Simulation summary

Q: What does r²SCAN give for La$_2$CuSb$_4$ [P-4m2]?
A: The Tc with μ* = 0.10 is 0.36 K and the Tc with μ* = 0.16 is 0.00 K.

Task: estimate the r²SCAN result for Sc$_3$ZrN$_4$ [Cmmm].
Answer: Tc with μ* = 0.10 0.13 K and Tc with μ* = 0.16 0.00 K

Q: What does r²SCAN give for Zr$_5$CN$_4$ [R-3m]?
A: The Tc with μ* = 0.10 is 13 K and the Tc with μ* = 0.16 is 6.8 K.

Q: What does r²SCAN give for CaPdZnSi$_2$ [I-4m2]?
A: The Tc with μ* = 0.10 is 0.00 K and the Tc with μ* = 0.16 is 0.00 K.

Task: estimate the PBEsol + spin-orbit coupling result for Hf$_6$Al$_2$N [Fm-3m].
Answer: Tc with μ* = 0.10 5.0 K and Tc with μ* = 0.16 2.7 K

Task: estimate the r²SCAN result for Mg$_2$Rh$_4$GaSn [P4/mmm].
Answer: Tc with μ* = 0.10 0.00 K and Tc with μ* = 0.16 0.00 K

Q: What does r²SCAN give for LaMgPd [P-62m]?
A: The Tc with μ* = 0.10 is 2.0 K and the Tc with μ* = 0.16 is 0.79 K.

Task: estimate the r²SCAN result for Nb$_5$Ge [Cmmm].
Answer: Tc with μ* = 0.10 3.3 K and Tc with μ* = 0.16 1.3 K

Q: What does r²SCAN give for δ′-niobium mononitride?
A: The Tc with μ* = 0.10 is 0.00 K and the Tc with μ* = 0.16 is 0.00 K.

Task: estimate the PBEsol + spin-orbit coupling result for Th$_2$Pd [I4/mcm].
Answer: Tc with μ* = 0.10 2.9 K and Tc with μ* = 0.16 1.4 K

Q: What does r²SCAN give for Ti$_8$CuAg$_3$ [P4/mmm]?
A: The Tc with μ* = 0.10 is 0.22 K and the Tc with μ* = 0.16 is 0.00 K.

Task: estimate the r²SCAN result for TaGe [P2$_1$3].
Answer: Tc with μ* = 0.10 0.20 K and Tc with μ* = 0.16 0.00 K